Calculations on Mn2Fe2Co3 [Cm] with HSE06 (remark: doubtful: it includes the strain energy of another functional's geometry) yield a formation energy per atom of 0.2 eV atom⁻¹. Calculations on CoCuSn₆ [R-3] with rev-vdW-DF2 (remark: doubtful: it includes the strain energy of another functional's geometry) yield a formation energy per atom of 0.0 eV atom⁻¹. Calculations on W5Rh [P4/mmm] with optB86b-vdW (remark: doubtful: it includes the strain energy of another functional's geometry) yield a formation energy per atom of 0.1 eV atom⁻¹. Calculations on Sc2Ni6B [Fm-3m] with r²SCAN yield a formation energy per atom of -0.5 eV atom⁻¹.